Calculated properties

At the DFT-r2SCAN level, SnAuK (C2/m, No. 12) shows a volume of 30.3 Å³/atom.
At the G0W0 with spin-orbit coupling level, SrZrB2O6 (R-3, No. 148) shows a calculated band gap of 7.70 eV.
According to DFT-HSE06, MgBa2TeO6 (Fm-3m, No. 225) has a calculated band gap of 4.10 eV.
According to DFT-r2SCAN, NiZr3As2 (Pnma, No. 62) has an energy of formation of -1.05 eV/atom.
At the DFT-r2SCAN level, MgNiGa4 (Cmcm) shows a spin polarisation of the current, negative for the minority spin of 0.00 %, a lowest plasma frequency of any direction of 4.72 eV, a highest plasma frequency of any direction of 6.87 eV, a resistivity times mean free path of 12.4 10⁻¹⁶ Ω m², a resistivity times mean free path, along the best axis of 10.0 10⁻¹⁶ Ω m² and a resistivity times mean free path, along the worst axis of 17.9 10⁻¹⁶ Ω m².
According to r2SCAN+U, Mo3CoK4O12 (P-1, No. 2) has a shear modulus of 13 GPa and a Young's modulus of 35 GPa.
According to DFT-r2SCAN, HfSb (P213, No. 198) has a density of 11.29 g/cm³, a cohesive energy of 5.07 eV/atom and a states at Fermi level of 0.396 per eV per atom.
According to MPB, on r2SCAN with the gap of HSE06, Nb4Sr5O15 (P-3c1, No. 165) (gap: HSE06) has a shortest wavelength at which a waveguide's dispersion is anomalous of 625 nm.
At the HSE06+D3 level, LaCuOS (P4/nmm) shows a net moment of 0.00 μB/atom.
According to r2SCAN+rVV10, lead-tin yellow type I (Pb2SnO4) (P42/mbc, No. 135) has an energy of formation of -1.58 eV/atom.
According to DFT-HSE06, ThGeO4 (I41/amd) (temperature: 300) has a lattice thermal conductivity along c at 300 K by the Boltzmann equation in HSE06 of 12.67 W/(m K).
At the DFT-r2SCAN level, Sc3TeSe3 (I4132, No. 214) shows a shear modulus of 35 GPa and a Young's modulus of 88 GPa.